rhombohedral intermetallic Co3Ni2Cu2 (R3m) by PET-OMat-S (machine-learned potential) → elastic stiffness c44 64.20 GPa, Poisson's ratio (Voigt–Reuss–Hill average) 0.305
NbW3S7Se (P3m1) by GFN1-xTB (tight binding) → density of states N(E) averaged over approximately E_F ± 0.4 eV 0.299 states/eV per atom
hexagonal HfZrCS (P-6m2) by optB88-vdW → density of states N(E) averaged over approximately E_F ± 0.4 eV 0.227 states/eV per atom
SeS7 (P1) by r2SCAN+D3(BJ) → orientationally averaged effective hole mass (harmonic average) 0.903 m0, mixing enthalpy (reference states: Se and S, both in space group C2221) 7.738 meV/atom
tetragonal Cu4MnSe4 (copper manganese selenide) (I-42m), (001) slab, film thickness 11.1 Å by PBEsol → magnetic moment per atom 0.33 Bohr magnetons per atom
orthorhombic LaCuO3 (lanthanum copper oxide) (Pbcm), (010) slab, film thickness 6.3 Å by HSE06 → conduction band minimum below the vacuum level 3.57 eV
t-ZrO2 by r2SCANh → calculated largest E_g near the Fermi energy 5.482 eV, calculated energy gap between occupied and unoccupied states 5.482 eV [experiment: band gap = 5.8 eV (tetragonal)]
monoclinic MoRuGe4 (molybdenum ruthenium germanide) (P21/m), (100) slab, film thickness 6.3 Å by r2SCAN → density of states N(E) averaged over approximately E_F ± 0.2 eV 0.631 states/eV per atom
orthorhombic intermetallic V4NiGa (Cmmm), (100) slab, film thickness 7.8 Å by PBEsol → surface formation energy 2.50 J/m2
cubic intermetallic ScZrRuCo (F-43m), (110) slab, film thickness 4.5 Å by HSE06 (remark: doubtful: it includes the strain energy of another functional's geometry) → surface formation energy 2.07 J/m2
hexagonal perovskite Ba3LaRu2O9, O_i^{0}, calculated in a cell of 30 atoms by r2SCAN+D3(BJ) → net spin magnetization integrated over the cell 8 μ_B, maximum atom-resolved spin moment 1.531 μ_B
monoclinic YScN2 (yttrium scandium nitride) (C2), Va_N^{0} (site 1 of 3), vs. pure elements, 36 atoms/cell by BLYP (remark: doubtful: it includes the strain energy of another functional's geometry) → formation energy 3.37 eV
Zr10Mo10B2C13 (P-1), close pair by PBEsol (remark: doubtful: the cells may differ in a second way, such as a distortion that only some of them made, so their differences needn't come from the stated change) → pair interaction energy (negative = attractive) -0.008 eV
Ag2CdSiSe2Te2 (Fmm2) by LDA (remark: doubtful: it includes the strain energy of another functional's geometry) → formation energy per atom -0.16 eV atom⁻¹
Ga4Al3P7 (R3), Ge substituting for P (site 3 of 3), 1 in 21 by LDA → calculated largest E_g near the Fermi energy 1.347 eV, calculated energy gap between occupied and unoccupied states 0.000 eV
B1 PbSe, N_Se, substitution level 1/16 by SG4 (remark: doubtful: it includes the strain energy of another functional's geometry) → substitution energy E_sub 3.65 eV